Formula  Symmetry  Functional  CIELAB lightness L*  CIELAB a* (+ red, − green)  CIELAB b*  Chroma in the CIE L*a*b* colour space
Sr-Mg-Sn compound Sr3Mg2Sn4  C2/m  DFT (r2SCAN)  76  0.00  -3  3
Nb-V-Sn compound Nb3V8Sn  P3m1  DFT (r2SCAN)  81  0.00  0.00  1